orthorhombic TiSi2O6 (space group C222, No. 21), at 4 GPa; rev-vdW-DF2; harmonic mean of the directional hole effective masses: 1.930 m0
monoclinic LiBiI4 (space group C2/m, No. 12); r²SCAN+D3(BJ) (remark: doubtful); harmonic mean of the directional hole effective masses: 2.000 m0
ScCu2GaO4 (space group P-3m1); WC (remark: doubtful); harmonic mean of the directional hole effective masses: 1.032 m0
NaTa3O8 (space group Pmmn), +2.4% uniaxial strain along [010]; GGA-PBE (remark: doubtful); harmonic mean of the directional hole effective masses: 2.648 m0
rhombohedral Zn5S4Se (space group R3m, No. 160), at 12 GPa; GGA-PBEsol; harmonic mean of the directional hole effective masses: 0.396 m0
trigonal W2Mo2Se7Te (space group P3m1, No. 156); vdW-DF-C09; harmonic mean of the directional hole effective masses: 1.466 m0
orthorhombic PbTiO3 (space group Imma, No. 74); r²SCAN (remark: doubtful); harmonic mean of the directional hole effective masses: 0.464 m0
Si2GeO6 (space group C2), -3% biaxial strain in the (001) plane, other dimensions held; GGA-PBEsol (remark: doubtful); harmonic mean of the directional hole effective masses: 4.016 m0
orthorhombic GaB5N3P3 (space group Amm2, No. 38); PBEsol+D3; harmonic mean of the directional hole effective masses: 0.168 m0
cubic Sn3N4 (space group I-43d, No. 220); r²SCAN (remark: doubtful); harmonic mean of the directional hole effective masses: 1.070 m0
SnGeSi2O8 (space group C2); DFT-LDA; harmonic mean of the directional hole effective masses: 3.263 m0
triclinic Tl2SnSe3 (space group P-1, No. 2); DFT-LDA; harmonic mean of the directional hole effective masses: 0.326 m0
trigonal Al4Se3S (space group P3m1, No. 156), -3% biaxial strain in the (0001) plane; DFT-LDA; harmonic mean of the directional hole effective masses: 0.443 m0
monoclinic InAl3O6 (space group Cm, No. 8), on the lattice of InGa3O6; vdW-DF2; harmonic mean of the directional hole effective masses: 0.977 m0
Mo2SeS3, sheet, -0.8% uniaxial strain along a shortest lattice vector; GGA-PBEsol; harmonic mean of the directional hole effective masses: 0.603 m0; E(ε) − E(0): 0.861 meV per atom; uniaxial membrane stress (negative in compression): -1.062 N/m
defect chalcopyrite CdGa2Se4 (space group I-4); DFT-LDA; harmonic mean of the directional hole effective masses: 0.246 m0
α-Si3N4; GGA-PBEsol (remark: doubtful); harmonic mean of the directional hole effective masses: 1.384 m0
HfWO5 (space group Pmn21), -1% uniaxial strain along [100]; RPBE (remark: doubtful); harmonic mean of the directional hole effective masses: 1.582 m0
monoclinic In2Al2S3Se (space group Pm, No. 6), +1.5% biaxial strain in the (010) plane; GLLB-SC; harmonic mean of the directional hole effective masses: 0.599 m0
rhombohedral LaSbSc2O6 (space group R32, No. 155), at 16 GPa; GGA-PBEsol; harmonic mean of the directional hole effective masses: 0.924 m0
monoclinic AlB2N3 (space group C2/m, No. 12); rev-vdW-DF2 (remark: doubtful); harmonic mean of the directional hole effective masses: 1.029 m0
orthorhombic ZrSi2O6 (space group C222, No. 21), +2% uniaxial strain along [100], other dimensions held; optB88-vdW (remark: doubtful); harmonic mean of the directional hole effective masses: 2.381 m0
Cu6TaVSe8 (space group P-4m2), +1% biaxial strain in the (001) plane; GGA-PBEsol; harmonic mean of the directional hole effective masses: 0.585 m0; E(ε) − E(0): 1.053 meV per atom; avg. in-plane stress (+ = tension): 0.900 GPa
AlAs, -1.5% uniaxial strain along [111]; GGA-PBE; harmonic mean of the directional hole effective masses: 0.231 m0; E(ε) − E(0): 2.065 meV per atom; uniaxial stress (+ tensile, − compressive): -1.839 GPa